{"formula": "CdAl4SbAs3Se", "sg": "Pm", "case": "+1.5% biaxial strain in the (100) plane", "xc": "mBEEF", "directionally averaged hole effective mass (harmonic mean) [m₀]": 0.327}
{"formula": "C3H3N7S3", "sg": "P-1", "case": "at 3 GPa", "xc": "PBEsol+D3", "remark": "doubtful", "directionally averaged hole effective mass (harmonic mean) [m₀]": 2.731}
{"formula": "monoclinic digallium trisulfide", "case": "+3.6% biaxial strain in the (001) plane", "xc": "DFT-PBEsol", "remark": "doubtful: two programs disagree under PBEsol", "directionally averaged hole effective mass (harmonic mean) [m₀]": 1.199, "total energy per atom referenced to zero strain [meV per atom]": 8.898}
{"formula": "Li4HF3", "sg": "Pm-3m", "case": "+1.5% uniaxial strain along [111]", "xc": "rSCAN", "directionally averaged hole effective mass (harmonic mean) [m₀]": 2.162}
{"formula": "C12H14Cl4N4O2Pt", "sg": "P-1", "case": "at 4.5 GPa", "xc": "r2SCAN+D3(BJ)", "remark": "doubtful", "directionally averaged hole effective mass (harmonic mean) [m₀]": 4.416}
{"formula": "C22H18B2", "sg": "P21/c", "case": "at 4 GPa", "xc": "rVV10", "directionally averaged hole effective mass (harmonic mean) [m₀]": 2.272}
{"formula": "BaSrPb2S4", "sg": "P2/m", "xc": "WC", "remark": "doubtful", "directionally averaged hole effective mass (harmonic mean) [m₀]": 0.379}
{"formula": "NaMgSb", "sg": "P4/nmm", "case": "+2% uniaxial strain along [110], other dimensions held", "xc": "LAK", "directionally averaged hole effective mass (harmonic mean) [m₀]": 0.329, "applied uniaxial stress (σ > 0 for tension) [GPa]": 0.688}
{"formula": "Li5HF4", "sg": "R-3m", "xc": "SG4", "directionally averaged hole effective mass (harmonic mean) [m₀]": 1.475, "Hill shear modulus [GPa]": 49.34, "Hill-averaged Young's modulus [GPa]": 116.8, "elastic stiffness c11 [GPa]": 133.8, "elastic stiffness c12 [GPa]": 29.61}
{"formula": "CdAuF5", "sg": "P-1", "xc": "DFT-PBEsol", "directionally averaged hole effective mass (harmonic mean) [m₀]": 1.966, "Hill shear modulus [GPa]": 11.95, "Hill-averaged Young's modulus [GPa]": 30.62, "ν_H": 0.281, "speed of sound (longitudinal, polycrystalline) [km/s]": 2.602}
{"formula": "ScIn2Al2As5", "sg": "R3m", "xc": "DFT-r2SCAN", "directionally averaged hole effective mass (harmonic mean) [m₀]": 0.243}
{"formula": "CsNaI2O6", "sg": "Pm", "xc": "LMBJ", "directionally averaged hole effective mass (harmonic mean) [m₀]": 1.136}
{"formula": "NS (nitrogen monosulfide)", "sg": "P21/c", "xc": "vdW-DF2", "remark": "doubtful", "directionally averaged hole effective mass (harmonic mean) [m₀]": 2.215}
{"formula": "C4H4S2", "sg": "P21", "xc": "r2SCAN+D3(BJ)", "remark": "doubtful", "directionally averaged hole effective mass (harmonic mean) [m₀]": 3.571}
{"formula": "SrPb5Se6", "sg": "C2/m", "xc": "MGGAC", "directionally averaged hole effective mass (harmonic mean) [m₀]": 0.296}
{"formula": "C6H14O5", "sg": "C2", "xc": "r2SCAN+D3(BJ)", "remark": "doubtful", "directionally averaged hole effective mass (harmonic mean) [m₀]": 2.404}
{"formula": "KNaCdSnS4", "sg": "I-4", "xc": "DFT-r2SCAN", "directionally averaged hole effective mass (harmonic mean) [m₀]": 0.963}
{"formula": "Sn3O4 (tritin tetraoxide)", "sg": "P21/c", "xc": "LAK", "directionally averaged hole effective mass (harmonic mean) [m₀]": 2.211}
{"formula": "SrTaNO2", "sg": "Pmc21", "case": "-1% uniaxial strain along [010]", "xc": "WC", "directionally averaged hole effective mass (harmonic mean) [m₀]": 0.738}
{"formula": "C6H2B2Cl2Se4", "sg": "P-1", "case": "-2% biaxial strain in the (001) plane", "xc": "HSE06+D3(BJ)", "remark": "doubtful", "directionally averaged hole effective mass (harmonic mean) [m₀]": 2.240}
{"formula": "KNaBi2Ti4O12", "sg": "Amm2", "xc": "DFT-r2SCAN", "remark": "doubtful", "directionally averaged hole effective mass (harmonic mean) [m₀]": 1.526}
{"formula": "AlSiO3", "sg": "P-31m", "case": "+1.5% biaxial strain in the (0001) plane", "xc": "DFT-PBEsol", "directionally averaged hole effective mass (harmonic mean) [m₀]": 0.815, "total energy per atom referenced to zero strain [meV per atom]": 5.745, "mean biaxial stress (tension positive) [GPa]": 5.850}
{"formula": "HgB4O7", "sg": "Cmcm", "xc": "MS1", "directionally averaged hole effective mass (harmonic mean) [m₀]": 1.655}
{"formula": "HgGa2SSe3", "sg": "P1", "xc": "DFT-PBEsol", "directionally averaged hole effective mass (harmonic mean) [m₀]": 0.254}